Calculated properties

transition-state theory on rev-vdW-DF2//r2SCAN+rVV10 (no better than guessing on published processes) gives the initial uptake of HfCl4 after the inhibitor trimethylamine (100 Pa; a full layer wherever it stays) on bare Ru(0001) versus amorphous HfO2 with 6.7 OH per nm² (precursor at 10 Pa) (remark: this method missed its lab check on sticking probabilities; first steps on ideal surfaces, not a film's selectivity; one patch of a glass that a learned potential made; the limits are for a further step that takes 1 s or no time; this approach missed its lab check on selectivity; uptake on HfO2 may be too high; uptake on Ru(0001) is rough) a lower limit of log10 of the uptake rate on Ru(0001) over that on HfO2 (350 °C) of -5.2 and a upper limit of log10 of the uptake rate on Ru(0001) over that on HfO2 (350 °C) of -3.9.